Simulation summary

| formula | space group | system | functional | remark | result |
|---|---|---|---|---|---|
| cubic Sc2O3 | Ia-3 | N on O's site next to a vacancy of Sc, in its lowest form at each charge | DD-r²SCAN | the supercell may bias an open shell's anisotropy; not checked against measurements | algebraically smallest eigenvalue of Pij, the elastic dipole tensor, in the +1 charge state with EF at the valence-band edge (positive if the crystal expands) -3.7 eV; intermediate principal double-force moment of the defect (elastic dipole, positive = expansive), charge +1, Fermi level at the top of the valence band 2.1 eV; most positive principal value of the elastic dipole tensor for charge state +1, Fermi level pinned at the VBM (positive for an expansive defect) 3.3 eV |
| Si2N2O | Cmc21 | interstitial Pd, in the lowest form on its migration path | r2SCAN | not checked against measurements | P_min (q = 0), lowest principal value of the elastic dipole tensor Pij (P > 0 for expansion) 2.1 eV; intermediate eigenvalue of the elastic dipole tensor in charge state 0 (positive for lattice expansion) 2.3 eV; highest principal component of the elastic dipole tensor, P_max (charge state 0, positive for expansion of the host) 4.6 eV |
| zinc-blende GaAs | F-43m | N on As's site next to Sn on Ga's site, in its lowest form at each charge | HSE06 | - | P_min (q = 0), lowest principal value of the elastic dipole tensor Pij (P > 0 for expansion) -9.0 eV; intermediate eigenvalue of the elastic dipole tensor in charge state 0 (positive for lattice expansion) -9.0 eV; highest principal component of the elastic dipole tensor, P_max (charge state 0, positive for expansion of the host) -1.8 eV |
| baddeleyite (ZrO₂) | - | substitutional C impurity at the O site complexed with a substitutional Ga impurity at the Zr site, ground-state structure at each charge state q | DD-r²SCAN | not checked against measurements | algebraically smallest eigenvalue of Pij, the elastic dipole tensor, in the -3 charge state with EF at the valence-band edge (positive if the crystal expands) 0.4 eV; intermediate principal double-force moment of the defect (elastic dipole, positive = expansive), charge -3, Fermi level at the top of the valence band 10.1 eV; most positive principal value of the elastic dipole tensor for charge state -3, Fermi level pinned at the VBM (positive for an expansive defect) 23.9 eV |